[r2SCAN+rVV10] SnIn2Au6 (C2/m, monoclinic), (010) face, d_slab = 8.0 Å: work function Φ = 4.68 eV